Computed values

[HSE06] brookite TiO2 in Pbca, +1.5% uniaxial strain along [100], other dimensions held: theoretical VBM–CBM gap = 3.8 eV; vs lab value: unstrained TiO2 (brookite, Pbca): band gap 3.2 eV